Calculated properties

The Bi<sub>V</sub> defect (site 2 of 2) in Mo<sub>2</sub>S<sub>3</sub>Se<sub>5</sub>V<sub>2</sub> (#6) (1-in-4 replacement) was studied in rVV10, where its DOS within ~0.4 eV of E<sub>F</sub> equals 0.542 states/eV per atom, its DOS spin polarization near E<sub>F</sub> equals 6.98 % and its maximum spin magnetic moment on a single atom equals 0.729 μ_B.
Within DFT (PBEsol), the (100) face of As<sub>4</sub>SiSnZn<sub>2</sub> (#121) (film thickness 14.2 Å) is found to have an electron affinity χ of 4.8 eV.